Calculations on a neutral silicon vacancy (V_{Si}) (site 4 of 6) in monoclinic Sn3GeSi6 (space group Cm) (30-atom supercell, referenced to the pure elements) with DFT-LDA (remark: doubtful: it includes the strain energy of another functional's geometry) yield a formation energy of 2.00 eV.
With PET-OMat-S (machine-learned potential), we obtain for a neutral titanium vacancy (V_{Ti}) in tetragonal Hf3TiC2N2 (space group P4/mmm) (32-atom supercell, referenced to the pure elements) a formation energy of 3.60 eV.
With DFT-LDA, we obtain for a neutral nitrogen interstitial (N_{i}) in monoclinic Ga3B3NAs5 (space group P2) (24-atom supercell, referenced to the pure elements) (remark: doubtful: it includes the strain energy of another functional's geometry) a formation energy of -0.37 eV.
Calculations on a neutral He interstitial in LuBiO4 (space group C2/c) (24-atom cell, from the pure elements) with GGA-PBEsol yield a formation energy of 0.85 eV.
Calculations on neutral antisite phosphorus on the aluminum sublattice (P_{Al}) (6-fold site) in hexagonal Ba5Al5P (space group P-6m2) (44-atom supercell, referenced to the pure elements) with r2SCAN+SOC yield a formation energy of -0.40 eV.
Calculations on a neutral interstitial copper atom (Cu_{i}) in monoclinic PtS2O8 (space group C2/m) (33-atom supercell, referenced to the pure elements) with rVV10 yield a formation energy of -0.32 eV.
Calculations on a neutral barium vacancy (V_{Ba}) in orthorhombic Ba2Lu2O5 (space group Ima2) (36-atom supercell, referenced to the pure elements) with MACE-MPA-0+D3(BJ) (machine-learned potential) yield a formation energy of 7.38 eV.
With GGA-PBEsol, we obtain for a neutral scandium vacancy (V_{Sc}) in cubic Sc2IrCu (space group Fm-3m) (32-atom supercell, referenced to the pure elements) a formation energy of 3.18 eV.